DFT results

compound & space group & case & method & remark & surface formation energy [J m⁻²] & expt. \\
\hline
zinc blende indium(III) phosphide & F$\bar{4}$3m & (1 1 0) surface, t$_{film}$ = 12.6 Å & PBE+D3(BJ) & doubtful: it includes the strain energy of another functional's geometry & 0.8 & surface energy = 0.86 J/m² ((110) face, fracture surface energy) \\
monoclinic SnCuAg$_2$ & P2$_1$/m & (0 1 0) surface, t$_{film}$ = 4.6 Å & PET-OMAD-S (machine-learned potential) & - & 0.8 & - \\
Pd2Si & P-62m & (10-10) surface, 16.8 Å film & PET-MAD-S 1.6 (machine-learned potential) & - & 1.6 & - \\
chalcopyrite cadmium germanium diarsenide & - & (1 1 0) surface, t$_{film}$ = 8.4 Å & PBEsol & - & 0.6 & - \\
GeC5 & P3m1 & (11-20) surface, 5.5 Å film & rev-vdW-DF2 & doubtful: it includes the strain energy of another functional's geometry & -1.0 & - \\
rock salt lithium hydride & - & (1 1 0) surface, t$_{film}$ = 9.8 Å & PBE & - & 0.7 & - \\
FeB-type hafnium monosilicide & - & (1 0 0) surface, t$_{film}$ = 6.8 Å & PET-MAD-S 1.6 (machine-learned potential) & - & 2.8 & - \\
Zr5CN4 & C2/m & (100) surface, 4.7 Å film & PET-OMAD-S (machine-learned potential) & - & 2.9 & - \\
rhombohedral NbHfCN & R3m & (11$\bar{2}$0) surface, t$_{film}$ = 8.0 Å & MACE-MPA-0 (machine-learned potential) & - & 2.5 & - \\
C11b PdTi$_2$ & - & (1 1 0) surface, t$_{film}$ = 11.0 Å & PET-OMAD-S (machine-learned potential) & - & 1.9 & - \\
trigonal AlGaNAs & P3m1 & (11$\bar{2}$0) surface, t$_{film}$ = 7.0 Å & PBEsol & - & 0.1 & - \\
Sc2Al & P63/mmc & (10-10) surface, 16.8 Å film & LDA & doubtful: it includes the strain energy of another functional's geometry & 1.7 & - \\
rhombohedral Si$_9$C & R3m & (11$\bar{2}$0) surface, t$_{film}$ = 3.7 Å & PBEsol & - & 0.9 & - \\
SnSiO4 & Pmn21 & (100) surface, 5.9 Å film & PBEsol & - & 1.0 & - \\
Ta2O5 & Cmmm & (010) surface, 19.7 Å film & SevenNet-0+D3(BJ) (machine-learned potential) & - & 0.8 & - \\
MoSn2 & P6222 & (0001) surface, 12.3 Å film & SCAN & doubtful: it includes the strain energy of another functional's geometry & 1.1 & - \\
TaWSi4 & Cmmm & (010) surface, 4.0 Å film & SevenNet-l3i5 (machine-learned potential) & - & 1.2 & - \\
trigonal ordered Cd$_{0.5}$Zn$_{0.5}$O & P3m1 & (11$\bar{2}$0) surface, t$_{film}$ = 6.8 Å & MACE-MPA-0 (machine-learned potential) & - & 0.6 & - \\
tetragonal NiCoFe$_2$ & P4/mmm & (1 1 0) surface, t$_{film}$ = 8.2 Å & revPBE & doubtful: it includes the strain energy of another functional's geometry & 2.0 & - \\
phenacite-type germanium(IV) nitride & - & (0001) surface, t$_{film}$ = 7.7 Å & PBE & doubtful: it includes the strain energy of another functional's geometry & 1.9 & - \\
orthorhombic tridymite (SiO2) & C2221 & (110) surface, 8.8 Å film & PBE & - & 1.5 & SiO2 (amorphous): mean surface energy = 0.27 J/m² (surface enthalpy) \\
TiFe3Co2 & Cmmm & (100) surface, 8.0 Å film & PBEsol & doubtful: it includes the strain energy of another functional's geometry & 2.6 & - \\
rhombohedral In$_5$NP$_2$As$_2$ & R3m & (11$\bar{2}$0) surface, t$_{film}$ = 4.2 Å & PET-OMat-S (machine-learned potential) & - & 0.3 & - \\
hexagonal LaSrGe$_4$ & P6/mmm & (11$\bar{2}$0) surface, t$_{film}$ = 6.6 Å & PET-OMat-S (machine-learned potential) & - & 0.5 & - \\